First-principles data

Formula	Symmetry	Case	Method	Remark	Result
AuCuSc2Te4	I-42m	-	HSE	-	heat of formation -0.79 eV/atom
GaB4P4Sb	I-4	-	LDA	-	atomic volume 13.8 Å3/atom
WNi2	P6/mmm	-	GGA-PBEsol	-	heat of formation -0.07 eV/atom
TiRhNiCu	Pmmm	-	MACE-MPA-0 (machine-learned potential)	-	heat of formation -0.48 eV/atom
ordered GaP0.8Sb0.2	R3m	at 1.5 GPa	HISS+SOC	-	atomic volume 21.2 Å3/atom
LaPtGe2Sn	I4mm	-	rev-vdW-DF2	-	N(E) within ~0.2 eV of E_F 0.284 states/eV per atom; G_H 19.36 GPa; Young's modulus (Voigt–Reuss–Hill average) 53.88 GPa; elastic constant C11 115.5 GPa; elastic constant C12 82.49 GPa; elastic constant C13 59.27 GPa
LiCu3	Pm-3m	-	LDA	-	N(E) within ~0.2 eV of E_F 0.331 states/eV per atom
Li5AlO4 (pentalithium aluminate)	P2/m	-	GGA-PBEsol	doubtful	orientationally averaged effective hole mass (harmonic average) 1.880 m_0
RbTaF6	Fm-3m	-	r²SCANh	-	calculated E_gap 8.29 eV
TaWMoAs3	R3	-	HSE	-	N(E) within ~0.2 eV of E_F 0.470 states/eV per atom
VMo2S5Se	P3m1	-	LDA	-	N(E) within ~0.2 eV of E_F 0.373 states/eV per atom; largest single-site spin moment (m_max) 0.000 μB
LaZnAl	Imm2	+1% (001) biaxial strain	r²SCAN	-	unit-cell parameter a 4.721 angstrom; unit-cell edge length b 7.845 angstrom; length of lattice vector c 7.536 angstrom; crystal density 5.504 g cm⁻³; mean nearest-neighbour (NN) spacing 2.814 angstrom; shortest Zn–X distance (X in the first shell) 2.628 angstrom
MnS2 (manganese disulfide)	R-3m	-	TM	-	net magnetic moment μ 1.00 μB/atom
Cs3K2AgSb2	R-3m	-3% (0001) biaxial strain	r²SCAN	-	lowest zone-centre optic mode frequency (negative when imaginary) 40.39 cm⁻¹
Cs2K3LiF6	C2	-	PET-MAD-S 1.6 (machine-learned potential)	-	lowest zone-centre optic mode frequency (negative when imaginary) -115.4 cm⁻¹
KHBr2	R-3m	ε_[1-100] = -3.6%, uniaxial	HSE	-	average Poisson strain 1.278 %
Ta2GaC MAX phase	-	+1.2% (0001) biaxial strain	r²SCAN	without LO-TO splitting	top zone-centre optical mode 655 cm⁻¹
TiGaSi	Cmcm	-	HSE	-	atomic volume 14.9 Å3/atom
InGa3Al2Sb6	Cm	-	MACE-MPA-0 (machine-learned potential)	-	heat of formation -0.15 eV/atom
Ta6TiVCo4	Amm2	-	HSE	-	calculated E_gap 0.00 eV
TaW3Mo2	Cmm2	-	HSE	-	heat of formation -0.04 eV/atom
Zn3SSe2	Immm	-	SCAN	-	N(E) within ~0.2 eV of E_F 0.185 states/eV per atom
CdHgSTe	Pmm2	ε_biax = +1.6% in the (001) plane, all other strains zero	PET-MAD-S 1.6 (machine-learned potential)	-	lowest zone-centre optic mode frequency (negative when imaginary) 10.28 cm⁻¹
Cs2CaCl2I2	I4/mmm	ε_[100] = +3%, uniaxial	r²SCAN+D3(BJ)-ATM+SOC	-	atomic volume 41.0 Å3/atom